{"compound": "CsNa2CuO2", "space_group": "Fmmm, no. 69", "method": "r²SCAN", "volume [Å³ per atom]": 18}
{"compound": "TaVGa", "space_group": "Imma, no. 74", "method": "GGA-PBEsol", "volume [Å³ per atom]": 15}